Calculated properties

According to PBE+D3(BJ), anti-Ruddlesden-Popper Ba<sub>4</sub>Sb<sub>2</sub>O (I4/mmm) (-3% axial strain in the [110] direction) has a strain energy of 7.188 meV/atom and a longitudinal stress in uniaxial tension (+) or compression (−) of -2.233 GPa.